Compound, Symmetry, System, Theory, Electron affinity χ [eV]
In3Ga3S2Te4, Cm, "two-dimensional structure, layer count 3", MS-PBEl, 3.9